MS-B86bl run on fcc Ir (Fm-3m), Ag substituting for Ir, 1.85% Ag finished: N(E) within ~0.4 eV of E_F = 0.878 states/eV per atom
r²SCAN+rVV10 run on SnCoGe (F-43m), (110) surface, 18.7 Å film finished: surface energy σ = 1.3 J m⁻²
AM05 run on Co (Fm-3m) finished: magnetization M = 1.6 μ_B/atom; vs measured: saturation moment per atom 1.7 μB (close-packed cubic)
PET-MAD-S 1.6 (machine-learned potential) run on CaLa₄Ag₅ (No. 123), neutral point defect Ca(La) (site 1 of 2), 40-site supercell, all Δμ = 0 relative to the elemental phases finished: defect formation energy = -0.1 eV
hybrid DFT (HSE06) run on ordered In₀.₆Ga₀.₄P₀.₂As₀.₈ (No. 8), neutral point defect Ga(As) (site 2 of 4), 30-site supercell, all Δμ = 0 relative to the elemental phases (remark: doubtful: it includes the strain energy of another functional's geometry) finished: defect formation energy = 2.7 eV
DFT (r2SCAN) run on RuRh₄ (No. 12) finished: lattice parameter a = 8.491 angstrom, length of lattice vector b = 3.791 angstrom, length of lattice vector c = 6.004 angstrom
SCAN+rVV10 run on TiNiCu₄Al₂ (No. 47) finished: N(E) within ~0.4 eV of E_F = 0.532 states/eV per atom
BEEF-vdW run on IrCo₂AgAl₄ (No. 166), (112̄0) slab, 10.4 Å slab finished: WF = 5.0 eV
r²SCAN+D3(BJ)-ATM+SOC run on Rh₂ZnIn₅ (No. 84), neutral point defect Cᵢ, 32-site supercell, all Δμ = 0 relative to the elemental phases (remark: doubtful: it includes the strain energy of another functional's geometry) finished: defect formation energy = 3.1 eV
DFT (LDA) run on ordered Cd₀.₂Zn₀.₈Se₀.₈Te₀.₂ (No. 44), (010) slab, 8.2 Å slab finished: ionization energy = 5.2 eV
DFT-PBEsol run on ordered Hg₀.₇₅Zn₀.₂₅Se₀.₂₅Te₀.₇₅ (No. 160), point defect Bi(Te) (next to 4 Hg), 1-in-12 replacement (remark: doubtful: the moment doesn't fit the electron count, so bands are partly filled on this k-mesh) finished: total spin moment m_s of the cell = 0.636 Bohr magnetons, max. atomic spin moment m_s = 0.119 Bohr magnetons
SevenNet-l3i5 (machine-learned potential) run on Cr₂CoIrC (No. 12) finished: atomic volume = 11 Å³ per atom
DFT-PBEsol run on MnPt₈ (No. 139), neutral point defect Mn(Pt) (next to 2 Mn and 10 Pt), 27-atom supercell finished: N(E) within ~0.4 eV of E_F = 1.070 states/eV per atom, spin polarization near E_F = 29.93 %, max. atomic spin moment m_s = 3.713 Bohr magnetons
DFT-PBEsol run on FrMnBr₃ (No. 194), (101̄0) slab, 6.6 Å slab (remark: not the ground state) finished: max. atomic spin moment m_s = 4.451 Bohr magnetons
r²SCAN+D4 run on Mg₂CdS₂Se (No. 36), (100) slab, 12.3 Å slab finished: E_vac − E_CBM = 3.3 eV
optPBE-vdW run on Mn2FeCo5B4 (Cm), neutral Mn-on-Co antisite (site 4 of 5), 36-atom cell finished: N(E) within ~0.4 eV of E_F = 0.957 states/eV per atom, spin polarization near E_F = -12.48 %, total spin moment m_s of the cell = 26.55 Bohr magnetons, max. atomic spin moment m_s = 2.008 Bohr magnetons
HSE06+D3(BJ) run on Sb₆S₄Te₅ (No. 8), 2D form, thickness 1 layer (remark: doubtful) finished: E_vac − E_CBM = 4.2 eV
optPBE-vdW run on AlSb (P42/mnm), (100) surface, 15.0 Å film finished: E_vac − E_CBM = 4.8 eV; vs measured: AlSb (zincblende, F-43m): electron affinity 3.65 eV
DFT (r2SCAN) run on ordered Sn₁.₅Si₅.₅C (No. 156) finished: lattice parameter a = 3.806 angstrom, length of lattice vector c = 25.46 angstrom
HISS run on Hf₂TiCu₄Si₄ (No. 12) finished: N(E) within ~0.4 eV of E_F = 0.304 states/eV per atom
DFT (r2SCAN) run on AlB2-type ScB₂, point defect Pb(Sc), doped with 4.17% lead finished: N(E) within ~0.4 eV of E_F = 0.270 states/eV per atom
r²SCAN+rVV10 run on ordered V₆Mo₀.₅W₀.₅Mn (No. 139) finished: calculated electronic band gap = 0.0 eV
hybrid DFT (HSE06) run on HfZr₂S₃Se₃, 2D form (remark: doubtful) finished: E_vac − E_CBM = 4.8 eV
WC run on CaYTeSe (No. 160), neutral point defect Nᵢ, 28-site supercell, all Δμ = 0 relative to the elemental phases (remark: doubtful: it includes the strain energy of another functional's geometry) finished: defect formation energy = -2.0 eV
PBEsol+D3(BJ) run on Pb₂CGe (No. 160), (112̄0) slab, 4.0 Å slab (remark: doubtful: it includes the strain energy of another functional's geometry) finished: surface energy σ = 0.7 J m⁻²
r²SCAN+D3(BJ)-ATM run on ScAgTe2 (P-3m1), (10-10) surface, 10.8 Å film finished: calculated minimum direct energy gap = 0.673 eV
DFT-PBEsol run on KLaTi₂O₆ (No. 123), point defect Sb(Ti), 1-in-8 replacement finished: calculated max. energy gap near E_F = 2.056 eV, calculated energy gap between occupied and unoccupied states = 0.000 eV
hybrid DFT (HSE06) run on ZrS₂, 2D form finished: ionization energy = 7.1 eV
hybrid DFT (HSE06) run on Hf₂V₃Co (No. 166), neutral point defect Hf(V), 24-atom supercell finished: N(E) within ~0.4 eV of E_F = 0.585 states/eV per atom
vdW-DF-C09 run on TiMnO₄ (No. 14), neutral point defect Vac(Ti), 36-site supercell, all Δμ = 0 relative to the elemental phases (remark: doubtful: it includes the strain energy of another functional's geometry) finished: defect formation energy = 12.2 eV
DFT-PBEsol run on Mg₄La₂PtCu (No. 38) (remark: without LO-TO splitting) finished: highest optical phonon frequency at Γ = 254 cm⁻¹
DFT-PBEsol run on Pd₃Bi (No. 51), point defect P(Bi) (site 2 of 2), 1-in-8 replacement finished: N(E) within ~0.4 eV of E_F = 0.537 states/eV per atom